{"formula": "orthorhombic Zr2Co2Al", "sg": "Immm", "case": "neutral vacant Zr site, 30-atom cell", "xc": "DFT (PBEsol)", "D(E) averaged from about 0.4 eV below to about 0.4 eV above EF [states/eV per atom]": 0.902}
{"formula": "tetragonal Y4AsTe3", "sg": "I4/mmm", "case": "(100) facet, 15.0 Å film", "xc": "r2SCAN meta-GGA", "computed bandgap energy [eV]": 0.00}
{"formula": "orthorhombic CaPtAs", "sg": "Pmc2_1", "case": "(110) facet, 11.7 Å film", "xc": "HSE06 hybrid DFT", "electron affinity [eV]": 3.47}
{"formula": "monoclinic SbP5", "sg": "Cm", "case": "Ge replacing P (site 2 of 5), 1 in 30", "xc": "PET-OMat-S+D3(BJ) (machine-learned potential)", "substitution energy E_sub [eV]": -0.03}
{"formula": "tetragonal Np2Ni2In", "sg": "P4/mbm", "case": "(100) facet, 7.0 Å film", "xc": "r2SCAN meta-GGA", "remark": "not the ground state", "D(E) averaged from about 0.2 eV below to about 0.2 eV above EF [states/eV per atom]": 0.858, "spin polarization around the Fermi energy [%]": 31.01, "largest atomic spin magnetic moment [μ_B]": 3.989}
{"formula": "monoclinic LaAsP", "sg": "P2_1/c", "xc": "HSE06 hybrid DFT", "enthalpy of formation [eV per atom]": -1.22}
{"formula": "SrLaRh5As2", "sg": "P4/mmm", "case": "Ce substituting for La, 1 in 4", "xc": "r2SCAN meta-GGA", "D(E) averaged from about 0.4 eV below to about 0.4 eV above EF [states/eV per atom]": 0.464}
{"formula": "Ge3Bi2Te6", "sg": "Cm", "xc": "SG4", "D(E) averaged from about 0.4 eV below to about 0.4 eV above EF [states/eV per atom]": 0.241}
{"formula": "trigonal K2Pb2Ge2O7", "sg": "P-3", "case": "(10-10) facet, 10.0 Å film", "xc": "HISS", "electron affinity [eV]": 1.86}
{"formula": "Cu4Al3GaSe2Te6", "sg": "P1", "xc": "PBEsol+D3(BJ)", "remark": "doubtful: it includes the strain energy of another functional's geometry", "E_mix (ref. Cu2Ga2SeTe3 and Cu2Al2SeTe3, both Cm) [meV/atom]": -0.951}
{"formula": "rhombohedral CoOsF6", "sg": "R-3", "case": "Cr replacing Co, 1 in 4", "xc": "PBEsol+U", "computed HOMO-LUMO gap [eV]": 0.000}
{"formula": "hexagonal RhCo7", "sg": "P-6m2", "xc": "optB88-vdW", "D(E) averaged from about 0.4 eV below to about 0.4 eV above EF [states/eV per atom]": 1.183, "spin polarization around the Fermi energy [%]": -24.06, "largest atomic spin magnetic moment [μ_B]": 1.673}